Simulation summary

WGe [#129] by WC (remark: without LO-TO splitting) → maximum zone-center phonon frequency (no LO-TO splitting) 221 1/cm
Hf4Nb3 [I4/mmm] by PET-OMat-S (machine-learned potential) (remark: without LO-TO splitting) → maximum zone-center phonon frequency (no LO-TO splitting) 164 1/cm
SiGe<sub>3</sub> [#160], +3% biaxial strain in the (0001) plane by Tersoff (force field) (remark: without LO-TO splitting) → maximum zone-center phonon frequency (no LO-TO splitting) 420 1/cm
SrRhSn [P4/nmm] by DFT-PBEsol (remark: without LO-TO splitting) → maximum zone-center phonon frequency (no LO-TO splitting) 195 1/cm